Simulation summary

According to r2SCAN on HSE06 geometries, an interstitial vanadium atom in zinc-blende SiGe (ordered alloy, q = 0, S = 1/2, approximately C_3v symmetry) (remark: the ground state is unsure) has a total net spin on germanium atoms of 0.10 electrons, a total net spin on silicon atoms of -0.12 electrons and a total net spin on vanadium atoms of 1.02 electrons.